DFT results

At the r2SCAN level, Cu2NiSnS4 in C2 shows a plasma frequency of 0.98 eV, a rms Fermi velocity of 2.57 ×10⁵ m/s, a resistivity times mean free path of 145 ×10⁻¹⁶ Ω m², a lowest plasma frequency of 0.40 eV, a highest plasma frequency of 1.43 eV and a resistivity times mean free path along best axis of 76.2 ×10⁻¹⁶ Ω m².
At the r²SCAN shifted to the HSE06 gap level, monoclinic lanthanum gallium aluminum sulfide LaGa2AlS6 in C2/c shows an onset of direct absorption at 1 per μm of 3.36 eV, a computed onset above band gap of 0.13 eV, an onset of direct absorption at 10 per μm of 3.84 eV, a direct absorption at 589 nm of 0.00 per μm and an efficiency of an ideal solar cell 0.5 μm thick by direct absorption of 1.7 %.
According to r2SCAN, orthorhombic praseodymium zinc germanide Pr2Zn3Ge6 in Cmcm has an elastic constant (C44) of 58.6 GPa, an elastic constant (C55) of 42.3 GPa and an elastic constant (C66) of 56.1 GPa.
At the r2SCAN level, rhombohedral BaMgPtAg intermetallic in R3m shows a permittivity at 633 nm (ε1) of -6.6 and a permittivity at 633 nm (ε2) of 12.
According to r2SCAN, trigonal cesium hexafluorozirconate in P-3m1 has a bulk over shear modulus of 2.04, a longitudinal sound speed of 3.05 km/s, a transverse sound speed of 1.66 km/s, a mean sound speed of 1.85 km/s, a Debye temperature of 205 K and a minimum lattice thermal conductivity of 0.49 W/(m K).
At the r2SCAN level, monoclinic Ca3LaRh intermetallic in C2/m shows a permittivity at 633 nm (ε1) of -4.9 and a permittivity at 633 nm (ε2) of 8.5.
According to r2SCAN, orthorhombic HfZn2Al3 intermetallic in Cmmm has a states at Fermi level with spin-orbit coupling of 0.24 per eV per atom and a cohesive energy with spin-orbit coupling of 3.52 eV/atom.
At the r2SCAN level, orthorhombic V2RuGa intermetallic in Immm shows a colour CIELAB (L*) of 80, a colour CIELAB (a*) of -1, a colour CIELAB (b*) of 0.00 and a colour CIELAB (C*) of 1.
At the r²SCAN+rVV10 shifted to the HSE06 gap level, defect chalcopyrite cadmium gallium telluride shows a computed onset above band gap of 0.05 eV, an onset of direct absorption at 10 per μm of 2.64 eV, a direct absorption at 589 nm of 1.3 per μm and an efficiency of an ideal solar cell 0.5 μm thick by direct absorption of 20.3 %.
At the r2SCAN level, tetragonal lanthanum cobalt silver nitride La2CoAgN in P4/mmm shows a largest spin moment within a sphere of 1.48 μB.
According to r2SCAN, NaTl3Os2O9 in Cmcm has a sizes of spin moments (with spin-orbit coupling, Os) of 0.32 μB.
At the r2SCAN level, monoclinic CuAgAuZn3 intermetallic in P21/m shows an absorption of a small sphere in water (400 to 700 nm) of 15 μm²/μm³ and an absorption of a small sphere in water (700 to 1350 nm) of 1.9 μm²/μm³.
According to r²SCAN+rVV10, triclinic C6H10Ag2I2N2S2 in P-1 has an electron mass (at 12° from b) of 2.5 m_e, an electron mass (at 10° from the normal to the ab plane) of 4.4 m_e and an electron mass (at 16° from the normal to the bc plane) of 6.8 m_e.
At the r²SCAN+rVV10 level, tetragonal La2AgBi intermetallic in P4/mmm shows a shear modulus of 21.7 GPa, a Young's modulus of 57.8 GPa, a Poisson ratio of 0.33, a density of 8.29 g/cm³, a hydrostatic bulk modulus of 56.6 GPa and a universal anisotropy index of 0.43.
At the HSE06 level, rhombohedral lithium nickel germanide Li2Ni3Ge2 in R-3m shows a computed band gap of 0.00 eV.
At the r²SCAN+rVV10 level, triclinic gold tantalum fluoride AuTa2F12 in P-1 shows a gap slope with pressure of -37.4 meV/GPa, a computed gap slope with log volume of 0.64 eV, a computed least direct gap slope with log volume of 1.06 eV, a log moment slope with log volume of 0.03 and a hydrostatic bulk modulus of 17.0 GPa.
According to r²SCAN+rVV10, C22H18Br4O4 in C2/m has an electrons per atom (filled shells, C 2p) of 2.7, a band centre from the valence band top (filled shells, C 2p) of -5.48 eV, an electrons per atom (filled shells, H 1s) of 0.6, a band centre from the valence band top (filled shells, H 1s) of -5.69 eV, an electrons per atom (filled shells, O 2p) of 4.5 and a band centre from the valence band top (filled shells, O 2p) of -4.94 eV.
According to r²SCAN+rVV10, C12H14Cl2O5S in P-1 has an electron mass (along a) of 1.2 m_e and an electron mass (at 15° from c) of 39 m_e.
According to r²SCAN+U+rVV10, Na2CuHgBr6 in P1 has a volume of 28.0 Å³ per atom.
At the r2SCAN level, TaNb2Ga in P4/mmm shows a unscreened plasma energy of free electrons of 3.81 eV, a least unscreened plasma energy over polarisations of 3.58 eV, a lowest plasmon of 19.78 eV, a plasmonic quality −ε1/ε2 at 633 nm of 0.11, a sunlight absorbed by an opaque piece of 39 % and a daylight through a 10 nm film of 18 %.
According to r²SCAN+rVV10, tetragonal lead telluride in I4/mmm has an electrons per atom (filled shells, Pb 6s) of 1.9, a band centre from the valence band top (filled shells, Pb 6s) of -8.09 eV, an electrons per atom (filled shells, Pb 6p) of 1.8, an electrons per atom (filled shells, Te 5s) of 1.8, a band centre from the valence band top (filled shells, Te 5s) of -10.97 eV and an electrons per atom (filled shells, Te 5p) of 4.4.
According to r2SCAN, cubic ruthenium chromium antimonide Ru2CrSb in Fm-3m has a largest spin moment within a sphere of 3.03 μB.
At the r2SCAN level, hexagonal TiZn15 intermetallic in P-6m2 shows a reflectance (450 nm) of 73 %, a reflectance (550 nm) of 72 %, a reflectance (633 nm) of 73 % and a reflectance (650 nm) of 73 %.
At the r2SCAN level, tetragonal Li2(BF4)F in I41/amd shows a quadrupole coupling size (B) of 0.081 MHz and a highest NQR line (B) of 0.040 MHz.
At the r2SCAN level, orthorhombic scandium rhodium silicide ScRh3Si2 in Imma shows a field gradient Vzz (Sc) of -2.16 ×10²¹ V/m², a field gradient's asymmetry (Sc) of 0.09, a quadrupole coupling size (Sc) of 11.5 MHz, a highest NQR line (Sc) of 2.46 MHz, a field gradient Vzz (Si) of -3.92 ×10²¹ V/m² and a field gradient's asymmetry (Si) of 0.55.
At the r2SCAN level, La6Pd2C in P21/c (remark: metallic, and in good metals electrons carry most of the heat) shows a bulk over shear modulus of 3.96, a longitudinal sound speed of 2.80 km/s, a transverse sound speed of 1.22 km/s, a mean sound speed of 1.37 km/s, a Debye temperature of 133 K and a minimum lattice thermal conductivity of 0.31 W/(m K).
According to r2SCAN, BaCu(PO4)F in P212121 has an effective density of valence states at 300 K of 5.1e+20 per cm³, a distance to the next valence band of its spin of 0.00 eV and a distance to the valence top of the other spin of 0.47 eV.
According to r2SCAN, orthorhombic MoNi2Rh intermetallic in Pnma has an elastic constant (C11) of 417 GPa, an elastic constant (C12) of 200 GPa, an elastic constant (C13) of 187 GPa, an elastic constant (C22) of 448 GPa, an elastic constant (C23) of 155 GPa and an elastic constant (C33) of 442 GPa.
According to r²SCAN+rVV10 shifted to the HSE06 gap, C3H6N14O2 in P-1 has a refractive index at long wavelengths of 1.79, an electronic permittivity of 3.19, a refractive index at 589 nm of 1.83, a birefringence at long wavelengths of 0.360, a birefringence at 589 nm of 0.392 and a Abbe number of 26.
At the r²SCAN shifted to the HSE06 gap level, orthorhombic Ag4ClF3 in Pmmn shows a computed onset above band gap of 2.05 eV, an onset of direct absorption at 10 per μm of 3.95 eV, a direct absorption at 589 nm of 0.00 per μm and an efficiency of an ideal solar cell 0.5 μm thick by direct absorption of 1.0 %.
At the r²SCAN+rVV10 level, tetragonal Rb4ScSbCl12 in P4/mmm shows a mean electron effective mass of 1.60 electron masses.
At the r²SCAN+U shifted to the HSE06 gap level, orthorhombic potassium iron fluoride KFe3F9 in Amm2 shows a refractive index at long wavelengths of 1.54, an electronic permittivity of 2.38, a refractive index at 589 nm of 1.60, a birefringence at long wavelengths of 0.060, a birefringence at 589 nm of 0.131 and an onset of direct absorption at 1 per μm of 1.29 eV.